When LaClAt2 (space group R3m) is calculated with TASK, the electron band mass is 8.96 m_e.

We ran r2SCAN on CaMg5As4 (space group P-3m1) and found that its electron band mass is 0.38 m_e.

We ran LDA on HfZr2S3Se3 (space group R3) and found that its electron band mass is 0.55 m_e.

When Be3Cd3SeTe5 (space group P3m1) (same cell size and shape as Be3Zn3SeTe5) is calculated with r2SCAN, the electron band mass is 0.24 m_e.

When C5H12N2S (space group P21/c) (P = 0.5 GPa) is calculated with rVV10 (remark: doubtful), the electron band mass is 3.39 m_e.

When KAlO2 (space group Pbca) (-0.8% equibiaxial strain in (001)) is calculated with HLE16, the electron band mass is 0.53 m_e.

When RaPbCl6 (space group R-3) is calculated with MS1 (remark: doubtful), the electron band mass is 0.69 m_e.

We ran GLLB-SC on Hf2TiSiO8 (space group P2/m) (P = 3 GPa) and found that its electron band mass is 1.71 m_e.

We ran HSE06 on zinc-blende BeS (-1.5% equibiaxial strain in (111)) and found that its electron band mass is 0.35 m_e.

We ran GFN1-xTB (tight binding) on WSSe (space group P-6m2) ((0001) biaxial strain, ε_∥ = +1%, ε_⊥ = 0) (remark: doubtful: it relaxed to a cell whose proportions differ from the given one's by over 8%) and found that its electron band mass is 0.56 m_e.

We ran r2SCAN+rVV10 on thortveitite-type Mg2As2O7 (+2% uniaxial deformation along [010]) and found that its electron band mass is 0.41 m_e.

When Au2HgSiS3Se (space group Cm) (same cell size and shape as Ag2HgSiS3Se) is calculated with HSE06 (remark: doubtful), the electron band mass is 0.62 m_e.

When Li2CaNb2O7 (space group I4/mmm) is calculated with WC, the electron band mass is 0.40 m_e.

We ran TPSS on Mg2SnSiN4 (space group I-42m) (at 1.5 GPa) and found that its electron band mass is 0.22 m_e.

When ordered CaAl1.5Ga0.5Se4 (space group Pm) is calculated with r2SCAN (remark: doubtful), the electron band mass is 0.63 m_e.

We ran PBEsol on BaGa2PbO6 (space group R-3) and found that its electron band mass is 0.37 m_e.